Simulation summary

A Si atom (in Cl5Si2; bonded to 2 Cl and Si, and to F of the surface) of reacted Si2Cl6 (split into Cl5FSi2 (with F from the slab, on Hf) and Cl (on Hf)) on HfO2 (amorphous, 6.7 surface F per nm²) (adsorbate coverage of 0.84 per nm²) was studied in r2SCAN ΔSCF on r2SCAN+rVV10 geometries (remark: not checked against measurements; one small patch, and a learned potential made the glass; the surface is metastable, as it has a lower form; other products may be lower), where its Si 2p3/2 binding energy shift relative to Si bonded to 3 Cl and Si in gas-phase Si2Cl6 equals 0.19 eV, its ΔBE_initial-state(Si 2p3/2) vs. Si bonded to 3 Cl and Si in Si2Cl6(g) equals 0.93 eV and its core-hole screening contribution to the Si 2p3/2 binding energy shift with respect to Si bound to 3 Cl and another Si in gaseous Si2Cl6 equals -0.74 eV.